First-principles data

* reaction Mo(N(CH3)2)2* → Mo(CH3NCH2)(N(CH3)2)* + H* on Mo(321): optB88-vdW//rev-vdW-DF2 (remark: the same calculation in rev-vdW-DF2 missed its lab check) forward activation barrier from the adsorbed reactant 0.57 eV
* side-chain bond scission in cyclo[C(CH(CH3)2)CHCHC(CH3)(O)CHCH]* to form cyclo[C(C(CH3)2)CHCHC(CH3)(O)CHCH]* and H* on Ru(10-11): RPBE//rev-vdW-DF2 forward activation barrier from the adsorbed reactant 0.44 eV